| formula | case | method | remark | result |
|---|---|---|---|---|
| gaseous SiHFClBr | name: bromochlorofluorosilane | G0W0@ωB97X-D3(BJ)//ωB97X-D3(BJ) | - | binding energy of occupied level 1 (counted from the highest, with levels of like energy grouped) 11.6 eV; binding energy of occupied level 2 (counted from the highest, with levels of like energy grouped) 12.5 eV; binding energy of occupied level 3 (counted from the highest, with levels of like energy grouped) 13.0 eV; binding energy of occupied level 4 (counted from the highest, with levels of like energy grouped) 13.9 eV; binding energy of occupied level 5 (counted from the highest, with levels of like energy grouped) 14.3 eV; binding energy of occupied level 6 (counted from the highest, with levels of like energy grouped) 16.7 eV |
| gaseous InH2(AsH3) | name: (arsine)dihydridoindium | G0W0@ωB97X-D3(BJ)//ωB97X-D3(BJ) | not checked against measurements | binding energy of occupied level 1 (counted from the highest, with levels of like energy grouped) 6.8 eV; binding energy of occupied level 2 (counted from the highest, with levels of like energy grouped) 9.8 eV; binding energy of occupied level 3 (counted from the highest, with levels of like energy grouped) 10.2 eV; binding energy of occupied level 4 (counted from the highest, with levels of like energy grouped) 10.6 eV; binding energy of occupied level 5 (counted from the highest, with levels of like energy grouped) 10.8 eV; binding energy of occupied level 6 (counted from the highest, with levels of like energy grouped) 13.8 eV |
| gaseous NCl2Br | name: bromodichloroamine | G0W0@ωB97X-D3(BJ)//ωB97X-D3(BJ) | - | binding energy of occupied level 1 (counted from the highest, with levels of like energy grouped) 10.3 eV; binding energy of occupied level 2 (counted from the highest, with levels of like energy grouped) 11.2 eV; binding energy of occupied level 3 (counted from the highest, with levels of like energy grouped) 11.5 eV; binding energy of occupied level 4 (counted from the highest, with levels of like energy grouped) 12.1 eV; binding energy of occupied level 5 (counted from the highest, with levels of like energy grouped) 12.9 eV; binding energy of occupied level 6 (counted from the highest, with levels of like energy grouped) 15.4 eV |
| gaseous CuCp(thf) | name: (cyclopentadienyl)(tetrahydrofuran)copper | G0W0@ωB97X-D3(BJ)//ωB97X-D3(BJ) | not checked against measurements | binding energy of occupied level 1 (counted from the highest, with levels of like energy grouped) 6.9 eV; binding energy of occupied level 2 (counted from the highest, with levels of like energy grouped) 8.6 eV; binding energy of occupied level 3 (counted from the highest, with levels of like energy grouped) 8.9 eV; binding energy of occupied level 4 (counted from the highest, with levels of like energy grouped) 9.3 eV; binding energy of occupied level 5 (counted from the highest, with levels of like energy grouped) 11.7 eV; binding energy of occupied level 6 (counted from the highest, with levels of like energy grouped) 12.1 eV |
| gaseous YFCl2 | name: dichlorofluoroyttrium | G0W0@ωB97X-D3(BJ)//ωB97X-D3(BJ) | not checked against measurements | binding energy of occupied level 1 (counted from the highest, with levels of like energy grouped) 11.8 eV; binding energy of occupied level 2 (counted from the highest, with levels of like energy grouped) 12.0 eV; binding energy of occupied level 3 (counted from the highest, with levels of like energy grouped) 12.3 eV; binding energy of occupied level 4 (counted from the highest, with levels of like energy grouped) 12.8 eV; binding energy of occupied level 5 (counted from the highest, with levels of like energy grouped) 14.7 eV; binding energy of occupied level 6 (counted from the highest, with levels of like energy grouped) 24.1 eV |
| gaseous InF2(NH2) | name: amidodifluoroindium | G0W0@ωB97X-D3(BJ)//ωB97X-D3(BJ) | - | binding energy of occupied level 1 (counted from the highest, with levels of like energy grouped) 10.9 eV |
| gaseous NHCl | name: chlorohydridonitrogen | G0W0@ωB97X-D3(BJ)//ωB97X-D3(BJ) | not checked against measurements | binding energy of occupied level 1 (counted from the highest, with levels of like energy grouped) 10.9 eV; binding energy of occupied level 2 (counted from the highest, with levels of like energy grouped) 11.1 eV; binding energy of occupied level 3 (counted from the highest, with levels of like energy grouped) 11.6 eV; binding energy of occupied level 4 (counted from the highest, with levels of like energy grouped) 13.3 eV; binding energy of occupied level 5 (counted from the highest, with levels of like energy grouped) 14.1 eV; binding energy of occupied level 6 (counted from the highest, with levels of like energy grouped) 14.6 eV |
| gaseous PGMEA | name: 1-methoxy-2-propyl acetate | G0W0@ωB97X-D3(BJ)//ωB97X-D3(BJ) | - | binding energy of occupied level 1 (counted from the highest, with levels of like energy grouped) 10.3 eV; binding energy of occupied level 2 (counted from the highest, with levels of like energy grouped) 10.6 eV; binding energy of occupied level 3 (counted from the highest, with levels of like energy grouped) 11.1 eV; binding energy of occupied level 4 (counted from the highest, with levels of like energy grouped) 12.2 eV; binding energy of occupied level 5 (counted from the highest, with levels of like energy grouped) 12.3 eV; binding energy of occupied level 6 (counted from the highest, with levels of like energy grouped) 12.8 eV |
| gaseous Zr(SiH3)4 | name: tetrakis(silyl)zirconium | G0W0@ωB97X-D3(BJ)//ωB97X-D3(BJ) | not checked against measurements | binding energy of occupied level 1 (counted from the highest, with levels of like energy grouped) 9.2 eV; binding energy of occupied level 2 (counted from the highest, with levels of like energy grouped) 10.3 eV; binding energy of occupied level 3 (counted from the highest, with levels of like energy grouped) 12.5 eV; binding energy of occupied level 4 (counted from the highest, with levels of like energy grouped) 17.5 eV; binding energy of occupied level 5 (counted from the highest, with levels of like energy grouped) 37.4 eV |
| gaseous RhH | name: rhodium monohydride | G0W0@ωB97X-D3(BJ)//ωB97X-D3(BJ) | not checked against measurements | binding energy of occupied level 1 (counted from the highest, with levels of like energy grouped) 8.2 eV; binding energy of occupied level 2 (counted from the highest, with levels of like energy grouped) 8.9 eV; binding energy of occupied level 3 (counted from the highest, with levels of like energy grouped) 9.8 eV; binding energy of occupied level 4 (counted from the highest, with levels of like energy grouped) 10.6 eV; binding energy of occupied level 5 (counted from the highest, with levels of like energy grouped) 11.0 eV; binding energy of occupied level 6 (counted from the highest, with levels of like energy grouped) 11.9 eV |
| gaseous MoO2ClBr | name: bromochlorodioxomolybdenum | G0W0@ωB97X-D3(BJ)//ωB97X-D3(BJ) | not checked against measurements | binding energy of occupied level 1 (counted from the highest, with levels of like energy grouped) 11.6 eV; binding energy of occupied level 2 (counted from the highest, with levels of like energy grouped) 12.3 eV; binding energy of occupied level 3 (counted from the highest, with levels of like energy grouped) 12.6 eV; binding energy of occupied level 4 (counted from the highest, with levels of like energy grouped) 12.6 eV; binding energy of occupied level 5 (counted from the highest, with levels of like energy grouped) 12.8 eV; binding energy of occupied level 6 (counted from the highest, with levels of like energy grouped) 13.7 eV |
| gaseous Zn(allyl)Cl | name: (allyl)chlorozinc | G0W0@ωB97X-D3(BJ)//ωB97X-D3(BJ) | - | binding energy of occupied level 1 (counted from the highest, with levels of like energy grouped) 9.2 eV |
| gaseous GeH2(NH3) | name: amminedihydridogermanium | G0W0@ωB97X-D3(BJ)//ωB97X-D3(BJ) | - | binding energy of occupied level 1 (counted from the highest, with levels of like energy grouped) 7.9 eV; binding energy of occupied level 2 (counted from the highest, with levels of like energy grouped) 10.4 eV; binding energy of occupied level 3 (counted from the highest, with levels of like energy grouped) 12.7 eV; binding energy of occupied level 4 (counted from the highest, with levels of like energy grouped) 16.8 eV; binding energy of occupied level 5 (counted from the highest, with levels of like energy grouped) 18.5 eV |
| gaseous Si(OMe)3(OEt) | name: ethoxytrimethoxysilane | G0W0@ωB97X-D3(BJ)//ωB97X-D3(BJ) | - | binding energy of occupied level 1 (counted from the highest, with levels of like energy grouped) 10.8 eV; binding energy of occupied level 2 (counted from the highest, with levels of like energy grouped) 11.0 eV; binding energy of occupied level 3 (counted from the highest, with levels of like energy grouped) 11.3 eV; binding energy of occupied level 4 (counted from the highest, with levels of like energy grouped) 11.7 eV; binding energy of occupied level 5 (counted from the highest, with levels of like energy grouped) 12.2 eV; binding energy of occupied level 6 (counted from the highest, with levels of like energy grouped) 13.5 eV |
| gaseous SiH2(PH3) | name: dihydrido(phosphine)silicon | G0W0@ωB97X-D3(BJ)//ωB97X-D3(BJ) | - | binding energy of occupied level 1 (counted from the highest, with levels of like energy grouped) 8.1 eV; binding energy of occupied level 2 (counted from the highest, with levels of like energy grouped) 11.2 eV; binding energy of occupied level 3 (counted from the highest, with levels of like energy grouped) 11.5 eV; binding energy of occupied level 4 (counted from the highest, with levels of like energy grouped) 15.1 eV; binding energy of occupied level 5 (counted from the highest, with levels of like energy grouped) 16.6 eV |
| gaseous ZnCl(NEtMe) | name: chloro(ethylmethylamido)zinc | G0W0@ωB97X-D3(BJ)//ωB97X-D3(BJ) | - | binding energy of occupied level 1 (counted from the highest, with levels of like energy grouped) 8.2 eV |